Y3La5Sb8 [#166] (under biaxial strain of +0.75% in the (0001) plane) was studied in HSE06, where its strain-induced change in total energy equals 1.028 meV atom⁻¹ and its average in-plane normal stress (+ tensile, − compressive) equals 0.709 GPa. ordered Sr0.5Ca0.5F2 [#123] (under biaxial strain of -1% in the (001) plane) was studied in r²SCAN, where its strain-induced change in total energy equals 1.499 meV atom⁻¹ and its average in-plane normal stress (+ tensile, − compressive) equals -1.641 GPa. Within PET-MAD-S 1.6 (machine-learned potential), Al4Ni5W [#123] (under biaxial strain of -3% in the (001) plane) is found to have a strain-induced change in total energy of 10.70 meV atom⁻¹ and an average in-plane normal stress (+ tensile, − compressive) of -4.620 GPa. Within SevenNet-l3i5 (machine-learned potential), La2TaNbO8 [C2] (-2.25% biaxial strain in the (100) plane, other dimensions held) is found to have a strain-induced change in total energy of 12.07 meV atom⁻¹ and an average in-plane normal stress (+ tensile, − compressive) of -6.505 GPa. Within PET-OMAD-S (machine-learned potential), ordered Cd0.25Hg0.75Te [#121] (under biaxial strain of -2% in the (100) plane) is found to have a strain-induced change in total energy of 2.379 meV atom⁻¹ and an average in-plane normal stress (+ tensile, − compressive) of -0.631 GPa. Within r²SCAN, Lu3InC [Pm-3m] (+1.6% biaxial strain in the (110) plane) (remark: doubtful) is found to have a strain-induced change in total energy of 6.898 meV atom⁻¹. Al5CuAg2 [#65] (-2.25% (010) biaxial strain, out-of-plane dimension fixed) was studied in r²SCAN (remark: doubtful), where its strain-induced change in total energy equals 13.95 meV atom⁻¹. Within EAM (force field), CuPtZr4 [#97] (under biaxial strain of -2% in the (100) plane) is found to have a strain-induced change in total energy of 3.062 meV atom⁻¹ and an average in-plane normal stress (+ tensile, − compressive) of -1.294 GPa. CuSn2As3 [Cc] (+3% shear strain between [100] and [010]) was studied in SOGGA11, where its strain-induced change in total energy equals 1.817 meV atom⁻¹ and its shear stress equals 0.738 GPa. Within PBEsol, Zn3STe2 [#21] (under biaxial strain of -2.25% in the (001) plane) is found to have a strain-induced change in total energy of 7.174 meV atom⁻¹ and an average in-plane normal stress (+ tensile, − compressive) of -2.369 GPa. Within bond-order (force field), zinc-blende CdSe [#216] (under biaxial strain of +2.4% in the (110) plane) is found to have a strain-induced change in total energy of 8.597 meV atom⁻¹ and an average in-plane normal stress (+ tensile, − compressive) of 2.065 GPa. Within r²SCAN, orthoenstatite-type MgGeO3 (under biaxial strain of -2.25% in the (001) plane) is found to have a strain-induced change in total energy of 8.343 meV atom⁻¹ and an average in-plane normal stress (+ tensile, − compressive) of -5.353 GPa. AlPt2 [#62] (under biaxial strain of +1% in the (100) plane) was studied in MEAM (force field), where its strain-induced change in total energy equals 3.093 meV atom⁻¹ and its average in-plane normal stress (+ tensile, − compressive) equals 3.448 GPa. Within Stillinger-Weber (force field), ordered Hg0.4Cd0.6Te [#160] (+2% (11-20) biaxial strain, out-of-plane dimension fixed) is found to have a strain-induced change in total energy of 8.039 meV atom⁻¹ and an average in-plane normal stress (+ tensile, − compressive) of 1.837 GPa. AlGa2In3P6 [#6] (applied [010]–[100] shear of +2.25%) was studied in PET-OMat-S (machine-learned potential), where its strain-induced change in total energy equals 1.857 meV atom⁻¹ and its shear stress equals 1.129 GPa. Within MACE-MPA-0 (machine-learned potential), TaBa2O4 [#139] (-0.8% axial strain in the [001] direction) is found to have a strain-induced change in total energy of 0.301 meV atom⁻¹ and a uniaxial stress σ (positive in tension) of -0.731 GPa. Within r²SCAN, SnPt4Sc5 [#123] (+1.6% axial strain in the [100] direction) (remark: doubtful: the k-mesh, or the interpolation on it, may be too coarse) is found to have a strain-induced change in total energy of 0.695 meV atom⁻¹ and a uniaxial stress σ (positive in tension) of 0.245 GPa. Within MEAM (force field), Co2Fe2Mn [#42] (applied [010]–[001] shear of +3.38%) is found to have a strain-induced change in total energy of 0.882 meV atom⁻¹ and a shear stress of 0.718 GPa. Within MACE-MPA-0 (machine-learned potential), chalcopyrite AlCuS2 (under biaxial strain of +1% in the (110) plane) is found to have a strain-induced change in total energy of 1.647 meV atom⁻¹ and an average in-plane normal stress (+ tensile, − compressive) of 1.395 GPa. Within PBEsol, RbKSrCr2O8 [R3m] (+3% biaxial strain in the (0001) plane) is found to have a strain-induced change in total energy of 5.846 meV atom⁻¹ and an average in-plane normal stress (+ tensile, − compressive) of 1.950 GPa. rhombohedral LaAlO3 [R-3c] (+1.2% shear strain between [1-100] and [11-20]) was studied in PBEsol, where its strain-induced change in total energy equals 0.332 meV atom⁻¹ and its shear stress equals 1.046 GPa. ordered Cu3Si0.5Ge0.5 [#25] (-2% axial strain in the [100] direction) was studied in MACE-MPA-0 (machine-learned potential), where its strain-induced change in total energy equals 1.899 meV atom⁻¹ and its uniaxial stress σ (positive in tension) equals -2.482 GPa. Within SevenNet-l3i5 (machine-learned potential), Ta3O8 [#51] (-0.75% axial strain in the [010] direction) is found to have a strain-induced change in total energy of 1.227 meV atom⁻¹ and a uniaxial stress σ (positive in tension) of -3.729 GPa. Within MACE-MPA-0+D3(BJ) (machine-learned potential), Sn5MgO6 [#99] (under biaxial strain of -2% in the (001) plane) is found to have a strain-induced change in total energy of 6.894 meV atom⁻¹ and an average in-plane normal stress (+ tensile, − compressive) of -3.150 GPa. Al3TaTi2 [#65] (ε = -3.6% along [100], all other strain components zero) was studied in PET-MAD-S 1.6 (machine-learned potential), where its strain-induced change in total energy equals 10.74 meV atom⁻¹ and its uniaxial stress σ (positive in tension) equals -5.953 GPa. Within SOGGA, stannite SnCdCu2Se4 [#121] (applied [100]–[001] shear of +4.5%) is found to have a strain-induced change in total energy of 4.292 meV atom⁻¹ and a shear stress of 1.299 GPa. Within PBEsol, wurtzite CdO (-2% axial strain in the [11-20] direction) is found to have a strain-induced change in total energy of 0.949 meV atom⁻¹ and a uniaxial stress σ (positive in tension) of -0.934 GPa. InGa4P4Sb [Imm2] (-1% biaxial strain in the (001) plane) was studied in PBEsol, where its strain-induced change in total energy equals 1.769 meV atom⁻¹ and its average in-plane normal stress (+ tensile, − compressive) equals -1.195 GPa. Cd4Mg3S2Se5 [R3m] (+2.4% biaxial strain in the (11-20) plane, other dimensions held) was studied in PBEsol, where its strain-induced change in total energy equals 11.16 meV atom⁻¹ and its average in-plane normal stress (+ tensile, − compressive) equals 3.609 GPa. AuSr8N4 [#166] (applied [11-20]–[0001] shear of +1.2%) was studied in MACE-MPA-0 (machine-learned potential), where its strain-induced change in total energy equals 0.138 meV atom⁻¹ and its shear stress equals 0.127 GPa. KNbO3 [Amm2] (+4.5% shear strain between [001] and [100]) was studied in HSE06, where its strain-induced change in total energy equals 7.059 meV atom⁻¹ and its shear stress equals 3.994 GPa. Within CHGNet 0.3.0+D3(BJ) (machine-learned potential), SnGeO4 [Cmmm] (-2.4% biaxial strain in the (100) plane) is found to have a strain-induced change in total energy of 17.87 meV atom⁻¹ and an average in-plane normal stress (+ tensile, − compressive) of -11.29 GPa.